Q: What does r²SCAN give for YScO2Se (space group P21/m)?
A: The distance to the next valence band is 0.29 eV.

Q: What does r2SCAN+rVV10 give for TlInCl2 (space group P4mm)?
A: The distance to the next valence band is 1.15 eV.

Q: What does r²SCAN give for ZnSn2O5 (space group Cmcm)?
A: The distance to the next valence band is 0.58 eV.

Q: What does r2SCAN+rVV10 give for TlZrS2Cl (space group P21/m)?
A: The distance to the next valence band is 0.41 eV.